Computed values

formula  space group  case  theory  remark  result
In8P3As5  Pm  neutral As vacancy defect (site 2 of 5), 32-atom simulation cell, with respect to the elemental phases  PET-MAD-S 1.6 (machine-learned potential)  -  E_f 2.73 eV
InAlO3  R3m  -  WC  -  calculated E_gap 2.13 eV
(110) CdTe surface  -  slab thickness = 7.0 Å  LAK  doubtful: it includes the strain energy of another functional's geometry  surface formation energy 0.31 J/m2
Al2O3  -  (0001) film, about 9 Å thick  GGA-PBE  -  electron affinity (EA) 1.74 eV